[MACE-MPA-0 (machine-learned potential)] CrNi2Sn (Pm-3m) (remark: not the ground state): longitudinal wave velocity of the polycrystalline aggregate = 4.543 km s⁻¹, shear sound speed (polycrystalline) = 2.001 km s⁻¹, Debye temperature from elastic wave velocities = 278.1 K
[optPBE-vdW] BaNi4InO7 (F-43m), spins parallel: net spin moment = 0.69 μ_B/atom
[r2SCAN] CoNi2Pt3Al6 (Pm): ΔE_f = -0.80 eV per atom
[HSE06] Fe2Co3PtNi2 (Cmmm): net spin moment = 1.72 μ_B/atom
[LDA] TaPd2Cu (P4/mmm), on the lattice of TaAu2Cu: average DOS within approximately ±0.2 eV of the Fermi level = 0.617 states/eV per atom, mean magnitude of the group velocity on the Fermi surface = 4.409 10⁵ m/s
[LDA] K2SrPbI6 (Fm-3m) (remark: doubtful: it includes the strain energy of another functional's geometry): ΔE_f = -1.53 eV per atom
[optB88-vdW] Y3Cu4As4 (Immm): average DOS within approximately ±0.4 eV of the Fermi level = 0.410 states/eV per atom
[HSE06] CaLaCo4As4 (P4/mmm): bulk elastic modulus = 99 GPa
[PET-MAD-S 1.6 (machine-learned potential)] RbTaF6 (R-3m): lowest zone-centre optic mode frequency (negative when imaginary) = -78.82 cm⁻¹
[r2SCAN] Ti4Mo3 (Cm): a = 10.04 Å, cell parameter along the b axis = 3.172 Å, lattice constant c = 7.190 Å, density = 7.038 g/cc, ⟨d_NN⟩ = 2.653 Å, lattice parameter β (conventional cell) = 98.96 deg
[HSE06] MgIn2HfO6 (R-3): m_e* = 0.35 m_0
[r2SCAN] SrPb2SnTe4 (P4/mmm), +0.75% shear strain between [110] and [001]: m_e* = 0.15 m_0